Computed values

Cl/Si0.5Ge0.5(100)-(2×1) with two Cl per dimer, one on each atom, F atom (bonded to Si of the surface) of reacted NF3 (split into FN (on Ge and Si), F (on Si) and F (on Ge)), coverage 0.82 per nm²; r2SCAN on r2SCAN+rVV10 geometries (remark: one random arrangement of the alloy; other products may be lower); Bader atomic charge q(F) in the electronic ground state: -0.88 e; atoms-in-molecules (AIM) charge on F with the core vacancy present and its charge counted: -0.10 e; ΔN_Bader of the adsorbate (core-hole state minus ground state, overestimates charge transfer): 0.22
β-Si3N4(0001) with mixed NH2 (6.0 per nm²) and NH (6.0 per nm²) termination, reaction N-H* + SiMe2(NMe2)2 → N-SiMe2(NMe2)* + HNMe2 (first ligand exchange), 1.50 nm² cell; RPBE//r2SCAN+rVV10 (remark: r2SCAN+rVV10 missed its lab check on barriers); activation energy (largest minimum-to-saddle rise): 2.44 eV; Ea,rev (largest minimum-to-saddle rise): 2.19 eV
β-carborundum, Mo atom occupying a Si lattice site (MoSi), 3C polytype, charge +1, spin 1/2, about D2d symmetry, nucleus: Si with 4 C at 1.88 to 1.89 Å, 4.36 Å from the atom with the most spin, mean of 4 alike; PBEsol on HSE06 geometries; spin-up minus spin-down electron count in the atom's Voronoi cell: 0.000 electrons
a-GaZnO (Ga:Zn = 1:1), O atom (neighbours Ga at 1.84 Å (which has 4 O), Zn at 1.89 Å (4 O), Zn at 2.07 Å (4 O)), defect-free, quenched sample 7, 1 eV broadening, energy scale calibrated to ZnO's measured peak; r2SCAN with half a core hole (remark: such values missed their lab check; a learned potential made the glass); O K-edge absorption onset at a cross section of 0.25 Mb: 532.07 eV; spectral centroid Ec of the oxygen K-edge absorption in the range 528 to 548 eV: 538.79 eV; position of the 1st of 4 absorption peaks at the O K edge: 535.2 eV; energy of the 2nd of 4 peaks in the O K-edge XANES: 537.8 eV; oxygen K-edge NEXAFS peak position (3rd peak out of 4): 539.9 eV; energy of the 4th of 4 peaks in the oxygen K-edge X-ray absorption spectrum: 544.9 eV